Formula, Space group, Case, Functional, Remark, Result
InF3(01-12), -, "reaction In* + 3 F* + SiBr4(g) → In vacancy + InF2Br(g) + SiFBr3(g) at a top In atom (originally bonded to 6 F), 1.17 nm² cell", r²SCAN+rVV10, this method missed its lab check on which materials etch, ΔE_overall per atom removed 3.64 eV
surface dissociation step IrI2* + * → IrI* + I* on Al/Ir-terminated IrAl(110), -, -, RPBE//rev-vdW-DF2, -, energy barrier for the surface reaction from the adsorbed initial state 0.67 eV
amorphous In-Ga-Zn-O (In:Ga:Zn = 3:1:2), -, "O atom (bonded to 2 In and 2 Zn at 2.00 to 2.21 Å), pristine structure from quench run 5", LAK on r²SCAN geometries, such values missed their lab check; a learned potential made the glass, ¹⁷O quadrupolar coupling constant C_Q 2.01 MHz
clean Pt(111), -, "MoO2Br2 adsorbed, cell footprint 1.07 nm²", RPBE//r²SCAN+rVV10, not checked against measurements; its electronic state is in doubt; the adsorbed molecule has a nearly broken bond, energy change on adsorption of the intact molecule (negative if bound) 0.15 eV
extra O atom at an interstitial site near the amorphous Al2O3/amorphous InGaZnO4 interface, -, "distance to interface 1 = 1.5 Å, in a-InGaZnO4, CN(O) = 1 at q = +2, CN(Al) = 1 and CN(Ga) = 1 at q = -2", HSE06, one site in one model; includes a wider rearrangement of the stack; the defect moves or rebonds away from this site; not converged with the cell's size; its depth differs with its charge; this method missed its lab check, (+1/-2) charge transition level above the a-InGaZnO4 VBM 1.31 eV; trap level (+1/-2) below EC of a-InGaZnO4 1.31 eV; (+1/-2) charge transition level above the a-Al2O3 VBM 0.91 eV; trap level (+1/-2) below EC of a-Al2O3 4.53 eV
Ir, "Fm-3m, No. 225", "free-standing (111) slab, 3.11 nm thick,, conduction along [10-1] at 300 K, 14 atomic planes thick", r²SCAN, not checked against measurements, ballistic Landauer conductance per unit width at μ − EF = -0.2 eV 70.7 G₀/nm; ballistic Landauer conductance per unit width at μ − EF = -0.1 eV 70.1 G₀/nm; ballistic Landauer conductance per unit width at μ − EF = +0.1 eV 70.3 G₀/nm; ballistic Landauer conductance per unit width at μ − EF = +0.2 eV 68.5 G₀/nm
"Si(111), with one H on each top Si atom", -, "etch step (*Si)3SiF + HCl(g) → (*Si)2SiClF + *SiH (HCl breaking the Si-Si back bond), 1.15 nm² cell", transition-state theory on rev-vdW-DF2//r²SCAN+rVV10, r2SCAN+rVV10 missed its lab check on barriers, "lg(r/s⁻¹) per free surface site at 25 °C, starting from the gas at a pressure of 1 Torr -21.6; lg(r/s⁻¹) per free surface site at 250 °C, starting from the gas at a pressure of 1 Torr -11.1; lg(r/s⁻¹) per free surface site at 600 °C, starting from the gas at a pressure of 1 Torr -5.3; log10 of the rate coefficient in s⁻¹ for crossing the activation barrier from the adsorbed state, 25 °C -15.4; log10 of the rate coefficient in s⁻¹ for crossing the activation barrier from the adsorbed state, 250 °C -3.7"
a-Ga2O3, -, "Ga atom (with a share of the trapped electrons; neighbours O at 1.90, 1.96 and 1.99 Å; nearest metal Ga at 2.49 Å; 1.62 Å from the defect) at an O vacancy (charge 0; the missing O was bonded to 3 Ga; nearest metals Ga at 1.6 Å, Ga at 1.6 Å, Ga at 3.0 Å, Ga at 3.1 Å and Ga at 3.8 Å)", LAK on r²SCAN geometries, such values missed their lab check; a learned potential made the glass, nuclear quadrupole coupling constant C_Q of ⁷¹Ga -25.9 MHz; electric field gradient asymmetry parameter 0.28